First-principles data

polar orthorhombic (Pca21) Hf0.5Zr0.5O2 with Ba on 6.25% of the cation sites and compensating vacancies on 3.12% of the O sites, (111)-oriented film at +2% epitaxial strain, biaxial, one Hf15Zr15Ba2O62 special quasirandom structure, uniform switching through the Pbcm phase, oxygen ions passing through the cation planes / HSE06 on r2SCAN+rVV10 geometries (remark: not checked against measurements; the polar phase is strongly distorted) / ΔEsw (switching barrier): 158.6 meV per formula unit
wurtzite-structure BeO with 41.7% of its cation sites occupied by Zn, zero stress, single Be28Zn20O48 SQS, homogeneous polarization switching via the nonpolar h-BN-like phase / DFT-LDA (remark: not checked against measurements) / ΔEsw (switching barrier): 269.4 meV per formula unit / energy difference between the reversed and initial states at fixed dopant positions: 0.1 meV per formula unit
Li and Hf co-doped wurtzite AlN (2.08% and 4.17% of cation sites, respectively), zero stress, single Al45Hf2LiN48 SQS, homogeneous polarization switching via the nonpolar h-BN-like phase / DFT-LDA (remark: not checked against measurements) / ΔEsw (switching barrier): 148.9 meV per formula unit / energy difference between the reversed and initial states at fixed dopant positions: -2.0 meV per formula unit / ½ΔP on switching, c-axis component: 132.1 μC/cm²
wurtzite-type Al0.75Sc0.25N containing Si at 6.25% of cation sites and charge-balancing cation vacancies at 2.08% of cation sites, (0001) film, in-plane biaxial strain 0%, a single quasi-random Al32Sc12Si3N48 configuration, best (lowest) unconstrained path found for reversing P in 48 f.u. / GGA-PBEsol (remark: not checked against measurements) / ΔEsw (switching barrier): 67.3 meV per formula unit
polar Pca2₁ HfO2 with cation-site fractions of 3.12% Sr and 3.12% Mo, stress-free boundary conditions, one quasirandom Hf30SrMoO64 simulation cell, whole-cell polarization switching that swaps polar and spacer layers / r2SCAN meta-GGA (remark: not checked against measurements; another path to the same state is lower) / ΔEsw (switching barrier): 45.2 meV per formula unit
wurtzite AlN with Ga on 4.17% of the cation sites and Y on 4.17% of the cation sites, stress-free, one quasi-random Al44Ga2Y2N48 cell, uniform polarization reversal through the layered hexagonal structure / HSE06 on r2SCAN+rVV10 geometries (remark: not checked against measurements) / ΔEsw (switching barrier): 233.6 meV per formula unit
wurtzite ZnO with In on 12.5% of the cation sites and compensating vacancies on 6.25% of the cation sites, stress-free, one quasi-random Zn39In6O48 cell, lowest unconstrained path found for polarization reversal in 48 formula units / GGA-PBEsol (remark: not checked against measurements) / ΔEsw (switching barrier): 42.1 meV per formula unit
wurtzite GaN with Ca on 16.7% of the cation sites and Ti on 16.7% of the cation sites, (0001) film at 0% biaxial strain, one quasi-random Ga32Ca8Ti8N48 cell, lowest unconstrained path found for polarization reversal in 48 formula units / GGA-PBEsol (remark: not checked against measurements) / ΔEsw (switching barrier): 66.8 meV per formula unit
o-Hf0.5Zr0.5O2 (Pca2₁, polar) with 1.56% of O sites vacant and uncompensated, (001)-oriented film at 0% epitaxial strain, biaxial, one Hf16Zr16O63 special quasirandom structure, uniform switching through the Pbcm phase, oxygen ions passing through the cation planes / r2SCAN meta-GGA (remark: not checked against measurements) / ΔEsw (switching barrier): 155.1 meV per formula unit / energy difference between the reversed and initial states at fixed dopant positions: -0.1 meV per formula unit / ½ΔP on switching, c-axis component: 67.9 μC/cm²
Zn and Ti co-doped wurtzite Al0.67Sc0.33N (8.33% and 8.33% of cation sites, respectively), fully relaxed, one Al24Sc16Ti4Zn4N48 SQS, lowest unconstrained polarization switching pathway found for 48 f.u. / r2SCAN+rVV10 (remark: not checked against measurements) / ΔEsw (switching barrier): 39.1 meV per formula unit
polar Pca2₁ HfO2 with cation-site fractions of 9.38% Y and 9.38% V, fully relaxed, one Hf26Y3V3O64 SQS, lowest unconstrained polarization switching pathway found for 32 f.u. / DFT-LDA (remark: not checked against measurements; the path passes a structure below both polar states) / ΔEsw (switching barrier): 26.2 meV per formula unit
Sr and Zr co-doped wurtzite GaN (4.17% and 4.17% of cation sites, respectively), fully relaxed, one Ga44Sr2Zr2N48 SQS, lowest unconstrained polarization switching pathway found for 48 f.u. / r2SCAN meta-GGA (remark: not checked against measurements) / ΔEsw (switching barrier): 97.6 meV per formula unit
wurtzite-structure ZnO with 8.33% of its cation sites occupied by Ca, biaxially strained (+1%) (0001) film, single Zn44Ca4O48 SQS, coherent polarization reversal through the layered hexagonal phase / DFT-LDA (remark: not checked against measurements) / ΔEsw (switching barrier): 185.9 meV per formula unit / energy difference between the reversed and initial states at fixed dopant positions: -0.1 meV per formula unit / ½ΔP on switching, c-axis component: 78.9 μC/cm²
wurtzite-type AlN containing Si at 6.25% of cation sites and charge-balancing cation vacancies at 2.08% of cation sites, (0001) film, in-plane biaxial strain -2%, a single quasi-random Al44Si3N48 configuration, best (lowest) unconstrained path found for reversing P in 48 f.u. / r2SCAN meta-GGA (remark: not checked against measurements) / ΔEsw (switching barrier): 75.0 meV per formula unit
polar Pca2₁ ZrO2 with cation-site fractions of 6.25% La and 6.25% Ta, (001)-oriented film at 0% epitaxial strain, biaxial, one Zr28La2Ta2O64 special quasirandom structure, uniform switching through the t-phase / r2SCAN+rVV10 (remark: not checked against measurements) / ΔEsw (switching barrier): 32.2 meV per formula unit / energy difference between the reversed and initial states at fixed dopant positions: -6.7 meV per formula unit / ½ΔP on switching, c-axis component: 50.9 μC/cm²
Be and Ge co-doped wurtzite AlN (8.33% and 8.33% of cation sites, respectively), zero stress, single Al40Be4Ge4N48 SQS, homogeneous polarization switching via the nonpolar h-BN-like phase / r2SCAN+rVV10 (remark: not checked against measurements) / ΔEsw (switching barrier): 257.4 meV per formula unit / energy difference between the reversed and initial states at fixed dopant positions: 0.0 meV per formula unit / ½ΔP on switching, c-axis component: 137.1 μC/cm²